DFT results

r²SCAN gives an O atom (bonded to 1 In and 2 Ga; 2.80 Å from the defect) at an O vacancy (charge +2; the missing O was bonded to 2 In and 1 Ga; nearest metals Ga at 2.1 Å, In at 2.5 Å, In at 2.5 Å, Ga at 2.6 Å and Ga at 3.3 Å) in InGaZnO4 in the amorphous state (remark: not checked against measurements; a learned potential made the glass; without the cell's charged background, about 0.2 eV higher per unit of positive charge; with the core hole its sign may differ) an initial-state ΔBE(O 1s) vs. the O mean in the defect-free film of 0.62 eV and an O 1s binding energy shift in the initial-state approximation, relative to the same atom without the defect of 0.38 eV.